Computed values

BEEF-vdW predicts that Fe2PtNi4 in Imm2 has a net spin moment of 1.18 μB per atom.